Simulation summary

tetragonal V3C (space group I-4, No. 82) by r²SCAN => net magnetic moment μ 0.00 μB per atom
triclinic ReNF5 (space group P-1, No. 2) by r2SCAN+rVV10 => net magnetic moment μ 0.00 μB per atom
tetragonal NdIn2Bi (space group P4/mmm, No. 123) by r2SCAN+rVV10 (remark: 4f moments left out) => net magnetic moment μ 0.00 μB per atom
hexagonal TlCd2AuTe3 (space group P63/mmc, No. 194) by r2SCAN+rVV10 => net magnetic moment μ 0.00 μB per atom
trigonal Rb3Sb2Br9 (space group P-3m1, No. 164) by r2SCAN+rVV10 => net magnetic moment μ 0.00 μB per atom
tetragonal BaSrZr2O3N2 (space group P4/nmm, No. 129) by PBEsol => net magnetic moment μ 0.00 μB per atom
monoclinic Ta3Ni4Ir3Pt2 (space group C2/m, No. 12) by r²SCAN => net magnetic moment μ 0.00 μB per atom
trigonal RbAg3Se2 (space group P-3m1, No. 164) by HSEsol => net magnetic moment μ 0.00 μB per atom
hexagonal Ti2Fe5 (space group P6/mmm, No. 191) by r²SCAN => net magnetic moment μ 1.26 μB per atom
tetragonal Ti2Pt (space group I4/mcm, No. 140) by r²SCAN => net magnetic moment μ 0.00 μB per atom
chalcopyrite cadmium silicon phosphide by r2SCANh => net magnetic moment μ 0.00 μB per atom
rhombohedral SnBi2 (space group R-3m, No. 166) by r²SCAN => net magnetic moment μ 0.00 μB per atom
orthorhombic CsAgCd3Te4 (space group C222, No. 21) by r2SCAN+rVV10 => net magnetic moment μ 0.00 μB per atom
GeNCl (space group Pmn21) by rev-vdW-DF2 => net magnetic moment μ 0.00 μB per atom
tetragonal Hf3Ga2 (space group P4/mbm, No. 127) by PBE => net magnetic moment μ 0.00 μB per atom
tetragonal LaAgOSe (space group P4/nmm, No. 129) by r2SCAN+D4 => net magnetic moment μ 0.00 μB per atom